crystal & symmetry & system & method & quadrupole splitting (Au) [mm/s] & field gradient Vzz (Au) [×10²¹ V/m²] & field gradient's asymmetry (Au) \\
\hline
CaCuAuP & P4/nmm & 197Au Mössbauer spectrum & DFT (r2SCAN) & 4.10 & 38.7 & 0.00 \\